Computed values

We ran PET-OMAD-S (machine-learned potential) on ordered CdSe₀.₂₅Te₀.₇₅ in Pm, monoclinic (ε_biax = -1.5% in the (001) plane) and found that its V/N is 32.2 Å^3/atom. When PbRe2O6 in P-31m is calculated with PBEsol (remark: doubtful), the V/N is 13.9 Å^3/atom. We ran PBEsol on ScTaO4 in C2/c (-1.2% biaxial strain in the (001) plane) and found that its lowest ω_opt(Γ) (< 0 if imaginary) is 114.8 cm⁻¹. When La1 S4 Tl2 Y1 in P2/m, monoclinic is calculated with r2SCAN, the ε(0) is 24.8. When Bi1 In1 O6 Sb1 Sc1 in R3, rhombohedral is calculated with SevenNet-0 (machine-learned potential), the V/N is 15.0 Å^3/atom. When Y3AlO in Pm-3m is calculated with PBEsol, the average DOS within approximately ±0.2 eV of the Fermi level is 0.554 states/eV per atom, the G_VRH is 56.13 GPa, the Hill Young's modulus EH is 139.8 GPa, the elastic constant C11 is 169.7 GPa, the elastic constant C12 is 52.46 GPa and the elastic constant C44 is 54.53 GPa. When IrGaAl2 in Cmcm is calculated with r2SCAN, the enthalpy of formation is -0.55 eV atom⁻¹. We ran PET-OMat-S (machine-learned potential) on Al6 Fe2 Ti3 Zr1 in R3m, rhombohedral and found that its K0 is 121 GPa. When ordered W₀.₃₇₅Mo₀.₆₂₅ in C2, monoclinic is calculated with r2SCAN, the average distance from the W site to its 14 nearest neighbors is 2.916 angstrom. When AgInS2 in P-4m2 is calculated with PET-OMat-S (machine-learned potential), the enthalpy of formation is -0.44 eV atom⁻¹. We ran PBEsol on Ga1 Y2 Zn1 in P4/mmm, tetragonal and found that its V/N is 21.9 Å^3/atom. When Hg2 S1 Se2 Zn1 in Imm2, orthorhombic is calculated with Stillinger-Weber (force field), the G_VRH is 23.84 GPa, the Hill Young's modulus EH is 63.61 GPa, the isotropic Poisson ratio (VRH) is 0.334, the longitudinal wave speed cL in a polycrystal is 3.641 km s⁻¹, the aggregate shear-wave velocity VS is 1.818 km s⁻¹ and the Debye temperature derived from elastic moduli is 207.1 K. We ran r2SCAN+D3(BJ) on Bi2 O6 Ra1 in P3̄1m, trigonal and found that its lowest ω_opt(Γ) (< 0 if imaginary) is 72.48 cm⁻¹, its average electronic part of the relative permittivity is 3.971 and its directionally averaged long-wavelength refractive index is 1.993. When Ac1 H6 Rh1 in R3̄m, rhombohedral (ε_biax = -3% in the (0001) plane) is calculated with r2SCAN+D3(BJ)-ATM+SOC, the calculated minimum direct energy gap is 2.624 eV. When Pb5 S5 Sn1 Te1 in P3m1, trigonal (ε_biax = -3% in the (112̄0) plane) is calculated with HSE06, the average DOS within approximately ±0.4 eV of the Fermi level is 0.035 states/eV per atom. When KTlPb2Br6 in R3 is calculated with B3PW91, the calculated energy band gap is 3.57 eV. When Ag1 Ir1 Pt1 Sc1 in F4̄3m, cubic is calculated with PET-MAD-S 1.6 (machine-learned potential), the V/N is 16.2 Å^3/atom. We ran r2SCAN+rVV10 on Zn2SnSiP4 in I-4 (remark: doubtful: it includes the strain energy of another functional's geometry) and found that its enthalpy of formation is -0.32 eV atom⁻¹. We ran mBJ on B2 Lu1 O6 Sc1 in R3̄, rhombohedral (uniaxial [0001] strain of +0.5%) and found that its calculated minimum direct energy gap is 5.742 eV. We ran PBEsol on ZrMo2O8 in C2/c (-0.75% uniaxial strain along [001]) (remark: without LO-TO splitting) and found that its highest phonon wavenumber at q = 0 (without LO–TO splitting) is 1003 cm⁻¹. We ran PBEsol on Al4 As1 P2 Sb1 in P4̄m2, tetragonal (remark: without LO-TO splitting) and found that its highest phonon wavenumber at q = 0 (without LO–TO splitting) is 429 cm⁻¹. When Al1 La2 O1 Sr1 in P4/mmm, tetragonal is calculated with optB86b-vdW, the enthalpy of formation is -1.37 eV atom⁻¹. When Mg2Cd4Se3STe2 in P1 is calculated with PBEsol, the V/N is 28.8 Å^3/atom. When Zr4CdGa in I422 (+2% uniaxial strain along [110]) is calculated with r2SCAN, the V/N is 21.5 Å^3/atom.